First-principles data

r2SCAN run on orthorhombic AlLa2Ge2 in No. 63 finished: formation energy = -0.81 eV/atom